crystal & case & method & reaction enthalpy at 298 K [eV] \\
\hline
the reaction Rh(acac)(cod)(g) + 67/2 O3(g) → Rh(s) + 13 CO2(g) + 67/2 O2(g) + 19/2 H2O(g) & acac: acetylacetonate, cod: 1,5-cyclooctadiene & CCSD(T) with measured sublimation enthalpies & -125.93 \\